Computed values

Compound  Symmetry  Theory  Total magnetic moment per atom [μ_B/atom]
BaSr<sub>2</sub>Mg<sub>2</sub>  Cmcm, orthorhombic  r2SCAN meta-GGA  0.0
Sr<sub>3</sub>Ag  P4/mmm, tetragonal  r2SCAN meta-GGA  0.0
Y4Cu3Al  Pmm2  r2SCAN meta-GGA  0.0
Ti<sub>5</sub>CrMn<sub>4</sub>  P4/mmm, tetragonal  r2SCAN meta-GGA  0.2